Simulation summary

[the study of adsorption in HSE06 (starting from r2SCAN's structures)] orthorhombic Ge1 N2 Ti4(130) surface (Cmcm, no. 63): adsorption energy of Cl by HSE06 = -2.691 eV
[the study of adsorption in HSE06 (starting from r2SCAN's structures)] cubic Al1 C1 Ti3(100) surface (Pm-3m, no. 221): adsorption energy of Cl by HSE06 = -2.368 eV
[the study of adsorption in HSE06 (starting from r2SCAN's structures)] La2MoN3 (Immm), (001) surface: adsorption energy of Cl by HSE06 = -2.20 eV
[the study of adsorption in HSE06 (starting from r2SCAN's structures)] Mg4NiPb (P4/nbm), (110) surface: adsorption energy of Cl by HSE06 = -2.06 eV, adsorption energy of OH by HSE06 = -1.70 eV, adsorption energy of Cl less that of OH by HSE06 = -0.352 eV